{"compound": "NaYNiWO₆", "space_group": "P2₁, No. 4", "method": "r²SCAN+U", "nearest-neighbour bond length d(W–O) [Å]": 1.81, "nearest-neighbour bond length d(Ni–O) [Å]": 2.05, "nearest-neighbour bond length d(Y–O) [Å]": 2.25, "nearest-neighbour bond length d(Na–O) [Å]": 2.29}
{"compound": "cubic perovskite cesium cadmium fluoride", "space_group": "Pm3̄m, No. 221", "method": "r2SCAN meta-GGA", "nearest-neighbour bond length d(Cd–F) [Å]": 2.24, "nearest-neighbour bond length d(Cs–F) [Å]": 3.16}
{"compound": "Tl2GeS3", "space_group": "P-1", "method": "r²SCAN+rVV10", "nearest-neighbour bond length d(Ge–S) [Å]": 2.17, "nearest-neighbour bond length d(Tl–S) [Å]": 2.99}
{"compound": "Ni₂PdSb₆", "space_group": "P3̄1m, No. 162", "method": "r2SCAN meta-GGA", "nearest-neighbour bond length d(Ni–Sb) [Å]": 2.53, "nearest-neighbour bond length d(Pd–Sb) [Å]": 2.71}
{"compound": "RuOF₂", "space_group": "Immm, No. 71", "method": "r²SCAN+rVV10", "nearest-neighbour bond length d(Ru–O) [Å]": 1.82, "nearest-neighbour bond length d(Ru–F) [Å]": 2.02}
{"compound": "Zr2CN", "space_group": "R-3m", "method": "r2SCAN meta-GGA", "nearest-neighbour bond length d(Zr–C) [Å]": 2.32, "nearest-neighbour bond length d(Zr–N) [Å]": 2.33}
{"compound": "Li₂PdO₂", "space_group": "Immm, No. 71", "method": "r2SCAN meta-GGA", "nearest-neighbour bond length d(Li–O) [Å]": 1.93, "nearest-neighbour bond length d(Pd–O) [Å]": 2.04}
{"compound": "KNa2BN2", "space_group": "I4/mmm", "method": "r2SCAN meta-GGA", "nearest-neighbour bond length d(B–N) [Å]": 1.34, "nearest-neighbour bond length d(Na–N) [Å]": 2.43, "nearest-neighbour bond length d(K–B) [Å]": 2.97}
{"compound": "alpha-copper iodate", "method": "r2SCAN meta-GGA", "nearest-neighbour bond length d(I–O) [Å]": 1.81, "nearest-neighbour bond length d(Cu–O) [Å]": 1.95}
{"compound": "BaNd₂PdO₅", "space_group": "P4/mbm, No. 127", "method": "r2SCAN meta-GGA", "nearest-neighbour bond length d(Pd–O) [Å]": 2.00, "nearest-neighbour bond length d(Nd–O) [Å]": 2.32, "nearest-neighbour bond length d(Ba–O) [Å]": 2.96}
{"compound": "pyrochlore Nd₂Tc₂O₇", "method": "r2SCAN meta-GGA", "nearest-neighbour bond length d(Tc–O) [Å]": 2.03, "nearest-neighbour bond length d(Nd–O) [Å]": 2.26}
{"compound": "CaFeTeO₆", "space_group": "P312, No. 149", "method": "r²SCAN+U", "nearest-neighbour bond length d(Te–O) [Å]": 1.93, "nearest-neighbour bond length d(Fe–O) [Å]": 1.95, "nearest-neighbour bond length d(Ca–O) [Å]": 2.39}